tetragonal Al3Ru2 (I4/mmm, no. 139), oxygen interstitial defect, alternative low-energy configuration, O coordinated to 2 Al and 4 Ru, 1.54 Å from the closest Al site of the defect-free lattice by DFT (r2SCAN) (remark: rough, from a coarse k-mesh) -> relaxation volume ΔV_rel 7.5 Å^3
diamond cubic silicon (Fd-3m, no. 227), substitutional rhodium atom, global-minimum configuration found for each charge state by hybrid DFT (HSE06) -> relaxation volume of the defect with charge 0 -4.0 Å^3, (dE_f/dε_∥)_min over orientations, (001) biaxial strain, tension positive, q = 0 -12 meV/%, biaxial strain coefficient of the defect formation energy ((001) plane, tensile positive), highest value over all orientations, charge state 0 52 meV/%, strain sensitivity of the defect formation energy under [110] uniaxial tensile stress, signed minimum over orientations (q = 0) -53 meV/%, strain derivative of the defect formation energy for uniaxial stress along [110] (tensile strain positive), charge state 0, maximum over defect orientations 42 meV/%
anatase (titanium dioxide), defect pair of nitrogen incorporated on the oxygen sublattice and nitrogen incorporated on the oxygen sublattice, global-minimum configuration found for each charge state by DD-r2SCAN (remark: not checked against measurements) -> charge-state +2 relaxation volume, Fermi level pinned to the valence band edge 12.1 Å^3, Ω_rel for q = +2 with EF at the conduction-band minimum 11.7 Å^3, dE_f/dε_∥ ((001) biaxial strain, tension positive, charge state +2, EF = E_VBM) -68 meV/%, strain sensitivity of the defect formation energy under [100] uniaxial tensile stress, signed minimum over orientations (q = +2, Fermi level at VBM) -111 meV/%, formation energy change per unit tensile strain under [100] uniaxial stress, highest value over orientations, q = +2, EF at the valence band maximum 57 meV/%
wurtzite AlN (P63mc), Ge on N's site, in its lowest form at each charge by DFT (r2SCAN) (remark: not checked against measurements) -> relaxation volume of the defect with charge 0 18.6 Å^3, dE_f/dε for biaxial strain in the (001) plane, tension positive, q = 0 -344 meV/%, strain sensitivity of the defect formation energy under [100] uniaxial tensile stress, signed minimum over orientations (q = 0) -162 meV/%, strain derivative of the defect formation energy for uniaxial stress along [100] (tensile strain positive), charge state 0, maximum over defect orientations -103 meV/%
C54-titanium disilicide, chromium incorporated on the titanium sublattice by DFT (PBEsol) (remark: not checked against measurements) -> relaxation volume ΔV_rel -7.2 Å^3, solute local moment 0.0 Bohr magnetons, defect-induced magnetic moment change ΔM 0.0 Bohr magnetons, rate of change of formation energy with (001) in-plane biaxial tensile strain 111 meV/%, strain derivative of the defect formation energy under uniaxial tension along [100] 50 meV/%
o-hafnium oxide (Pca2_1, no. 29), defect pair of fluorine incorporated on the oxygen sublattice and titanium incorporated on the hafnium sublattice, global-minimum configuration found for each charge state by DD-r2SCAN (remark: not checked against measurements) -> charge-state -1 relaxation volume, Fermi level pinned to the valence band edge 3.0 Å^3, Ω_rel for q = -1 with EF at the conduction-band minimum 1.2 Å^3
cubic rhodium (Rh) (Fm-3m, no. 225), carbon interstitial defect, most stable position, C coordination: 6 Rh by DFT (r2SCAN) (remark: rough, from a coarse k-mesh) -> relaxation volume ΔV_rel 8.4 Å^3
InGaZnO4 (P2/m), vacancy of O next to a vacancy of Zn, with its cations ordered, in its lowest form at each charge by DFT (r2SCAN) (remark: not checked against measurements) -> relaxation volume of the defect with charge 0 -0.3 Å^3, dE_f/dε for biaxial strain in the (001) plane, tension positive, q = 0 -104 meV/%, strain coefficient of the formation energy for uniaxial stress along [100], tension positive, charge state q = 0 -69 meV/%